Simulation summary

Q: What does HSE06 on r2SCAN geometries give for a Zn atom (bonded to 5 O; 3.56 Å from the defect) at interstitial H (charge -1; as a hydroxyl; nearest metals Zn at 2.5 Å, Zn at 2.5 Å, Ga at 2.7 Å, In at 2.9 Å and Ga at 3.0 Å) in amorphous InGaZnO$_4$ (remark: such values missed their lab check; a learned potential made the glass; it may ionize in a larger cell; metals trap two of the electrons, and in HSE06 such forms are almost never as stable as charge +1)?
A: The ⁶⁷Zn quadrupole coupling C_Q (eQV_zz/h) is -13.4 MHz.